compound  theory  remark  E_ad at the lower side of the step edge (isolated-atom reference, negative = stable) [eV]
single Zn adatom at a close-packed step on the Mo(110) surface  GGA-PBEsol  the same calculation in r2SCAN+rVV10 missed its lab check on metal adatoms  -2.413